Calculated properties

Q: What does G0W0@r²SCAN + r²SCAN+rVV10 relaxation energies give for the point defect Sr_W in 2H-tungsten(IV) selenide (remark: not converged with the cell's size; not checked against measurements)?
A: The ε(1-/0) − E_v is 0.27 eV.

Task: estimate the r²SCAN result for the C_Si–Hᵢ complex in β-trisilicon tetranitride (P6₃/m) (spin-polarized, total moment 0 μB at charge state +1 and 1 μB at charge state 0) (remark: one charge is never the lowest (negative U); this method missed its lab check).
Answer: ε(0/1+) − E_v 2.29 eV and E_c − ε(0/1+) 2.70 eV